Simulation summary

- InAuSn8 (C222): PBE average bond length from In to its 8 closest atoms 3.115 Å
- Cd$_3$Zn$_3$Se$_3$TeS$_2$ (Cm): PBE hole conductivity effective mass (directional harmonic mean) 0.266 mₑ
- Ga2O3, (100) film, about 12 Å thick, with In for the outermost Ga: RPBE calculated lowest direct band-gap energy E$_{dir}$ 2.374 eV
- RuCoPtNi (P4mm), cobalt-site copper ($\mathrm{Cu_{Co}}$), 12.5% Cu: PBEsol (remark: doubtful) net spin magnetic moment per cell 6.312 μ_B
- corundum-type In2O3 (R-3c), (0001) surface, 7.4 Å film: LDA ionization energy 7.08 eV; vs expt.: In2O3 (Ia-3): ionisation energy 8.15 eV
- ordered Mg$_{0.5}$Cd$_{0.5}$Te (P3m1): PBE average volume per atom 35.4 Å³ per atom
- Co$_3$Ge$_2$ (P$\bar{6}$m2), (11$\bar{2}$0) surface plane, 5.8 Å film: PBEsol surface energy γ 1.73 J m-2
- TiPtSiGe (Pmn2$_1$), (100) surface plane, 5.5 Å film: PBE WF 4.36 eV
- In5GaSe4S2 (Cm), sheet, 2 layers: rev-vdW-DF2 cleaving energy 0.27 J m-2
- AuCu3-type YIn3 (Pm-3m), (111) surface, 10.5 Å film: rVV10 (remark: doubtful: it includes the strain energy of another functional's geometry) surface energy γ 0.78 J m-2
- Ni2Cl3Br (C2/m), sheet, 2 layers: r2SCAN+rVV10 maximum atom-resolved spin moment 1.569 μ_B
- B2 HfRu (Pm-3m), (110) surface, 9.1 Å film: PBEsol WF 4.49 eV